Simulation summary

Formula & Symmetry & System & Functional & Remark & Result \\
\hline
SnIn2Mg3O8 & Cm & - & DFT-r2SCAN & - & cell parameter a 17.32 angstrom; length of lattice vector b 3.407 angstrom; c 5.888 angstrom \\
Ca3Cu2O5 & Immm & (010) surface, 7.6 Å film & optPBE-vdW & - & density of states within about 0.2 eV of the Fermi energy 0.343 states/eV per atom \\
(001) HfCdF6 surface & Fm-3m & 4.2 Å thick & DFT-HSE06 & - & computed E_gap 6.35 eV \\
SrZn2Ge2 & P4/nmm & - & DFT-r2SCAN & - & density of states within about 0.2 eV of the Fermi energy 0.218 states/eV per atom \\
Al2Ga5As4Sb3 & P1 & neutral V_As (site 2 of 4), 42-atom supercell, referenced to the pure elements & r2SCAN+D3(BJ) & doubtful: it includes the strain energy of another functional's geometry & formation energy 3.56 eV \\
Si5C & Cmc2_1 & Ge_C, 1 in every 6 substituted & DFT-PBEsol & - & density of states within about 0.4 eV of the Fermi energy 0.079 states/eV per atom \\
CaRhZn & Pnma & - & DFT (LDA) & doubtful: it includes the strain energy of another functional's geometry & ΔEf -0.42 eV per atom \\
Cu4Sb4Se3STe4 & Pm & - & MACE-MPA-0+D3(BJ) (machine-learned potential) & - & G_VRH 14.72 GPa; VRH-averaged elastic modulus E 39.82 GPa; highest zone-center phonon frequency of the computed cell 215.9 cm^-1; mixing enthalpy with respect to R-3m CuSbSeTe and R-3m CuSbSTe -0.338 meV atom⁻¹; VRH Poisson's ratio 0.353 \\